Simulation summary

ordered Cd0.5Mg0.5S0.5Se0.5 (P3m1, No. 156); DFT (PBE); lowest optical phonon frequency at Γ (imaginary shown as negative) 58.16 1/cm
Zr6AlSiC4 (P-6m2, No. 187); PET-OMat-S (machine-learned potential); lowest optical phonon frequency at Γ (imaginary shown as negative) 54.92 1/cm
ordered Ga0.5Al0.5Sb (R3m, No. 160), under uniaxial strain of -1.5% in the [0001] direction; DFT (PBEsol); lowest optical phonon frequency at Γ (imaginary shown as negative) 41.72 1/cm
Cs5RbI6 (P2/m, No. 10); WC; lowest optical phonon frequency at Γ (imaginary shown as negative) 32.08 1/cm
Pb4Sn2Nb2O13 (Imm2, No. 44); MACE-MPA-0 (machine-learned potential); lowest optical phonon frequency at Γ (imaginary shown as negative) -65.70 1/cm
PbTiO3 (Amm2, No. 38); DFT (PBE); lowest optical phonon frequency at Γ (imaginary shown as negative) 61.24 1/cm; mean electronic dielectric constant ε∞ 7.001; mean long-wavelength refractive index 2.646 [experiment: PbTiO3 (P4mm): electronic permittivity 6.25; PbTiO3 (tetragonal, P4mm): refractive index 2.75 (at 589 nm)]
PbGeSi14 (P-42m); PET-MAD-S 1.6 (machine-learned potential); lowest optical phonon frequency at Γ (imaginary shown as negative) 71.26 1/cm
Al3P2As (I-4m2, No. 119); vdW-DF2; lowest optical phonon frequency at Γ (imaginary shown as negative) 113.4 1/cm
TaSbS5 (I4mm, No. 107); SevenNet-l3i5 (machine-learned potential); lowest optical phonon frequency at Γ (imaginary shown as negative) -125.2 1/cm
TiRuO4 (P-421m, No. 113), under uniaxial strain of -0.5% in the [001] direction; SevenNet-0 (machine-learned potential); lowest optical phonon frequency at Γ (imaginary shown as negative) 102.1 1/cm
Zn2SSe (P3m1), -1.5% uniaxial strain along [0001]; DFT (PBEsol); lowest optical phonon frequency at Γ (imaginary shown as negative) 54.87 1/cm
zinc-blende ZnS, -0.5% isotropic strain within the (001) plane; Stillinger-Weber (force field); lowest optical phonon frequency at Γ (imaginary shown as negative) 474.2 1/cm